With r²SCAN, we obtain for a Li atom occupying a Nb lattice site in B-niobium pentoxide (1/8 substitution) a net magnetic moment of the simulation cell (spin only) of 4 Bohr magnetons and a largest atomic spin magnetic moment of 1.372 Bohr magnetons.

Calculations on a neutral F interstitial in Sr2HfTiO6 [C2/m] (30-atom cell) with vdW-DF-cx yield a net magnetic moment of the simulation cell (spin only) of 1 Bohr magnetons and a largest atomic spin magnetic moment of 0.456 Bohr magnetons.

With r²SCAN, we obtain for Ag substituting for Mg in Mg2GeO4 [Fd-3m] (1 in 16) a net magnetic moment of the simulation cell (spin only) of 1 Bohr magnetons and a largest atomic spin magnetic moment of 0.443 Bohr magnetons.

Calculations on a neutral Rb vacancy in F6KMnRb [F-43m, #216] (36-atom supercell) with r²SCAN yield a net magnetic moment of the simulation cell (spin only) of 11 Bohr magnetons and a largest atomic spin magnetic moment of 2.396 Bohr magnetons.

With r²SCAN+D3(BJ), we obtain for F substituting for O (2-fold site) in CuSO3 [C2/m] (1 in 18) (remark: doubtful) a net magnetic moment of the simulation cell (spin only) of 1.058 Bohr magnetons.

With r²SCAN, we obtain for a Se atom occupying an I lattice site (site 1 of 2) in GaI3Na2 [C2/m, #12] (1/15 substitution) a net magnetic moment of the simulation cell (spin only) of 1 Bohr magnetons and a largest atomic spin magnetic moment of 0.164 Bohr magnetons.

Calculations on a La atom occupying a Zr lattice site (site 1 of 3) in HfS7SeZr3 [P3m1, #156] (1/9 substitution) with TASK (remark: doubtful) yield a net magnetic moment of the simulation cell (spin only) of 0.496 Bohr magnetons and a largest atomic spin magnetic moment of 0.096 Bohr magnetons.

With optB88-vdW, we obtain for Ta substituting for Al in ScAlO3 perovskite [Pnma] (1 in 8) a net magnetic moment of the simulation cell (spin only) of 2 Bohr magnetons.